{"formula": "unsupported 4-cation-layer ZrO2 (010) slab cleaved from the antipolar Pbca phase", "case": "indexed with a = 10.1 Å, b = 5.3 Å, c = 5.1 Å, no adsorbates", "xc": "r2SCAN+rVV10", "remark": "not checked against measurements", "mean effective coordination number CN_eff for cation plane 1 from the top surface and its counterpart from the bottom surface": 5.2, "mean effective coordination number CN_eff for cation plane 2 from the top surface and its counterpart from the bottom surface": 6.7}